Simulation summary

formula	symmetry	theory	magnetic moment [μB/atom]
BiEu2K2Sb	P4mm, tetragonal	r2SCAN+rVV10	2.33
ScCeRb2S4	P2/m, monoclinic	r2SCAN+rVV10	0.12
Mn5Si3	I4/mcm, tetragonal	r2SCAN	1.74
ZnCoFe2C	C2/m, monoclinic	r2SCAN	0.00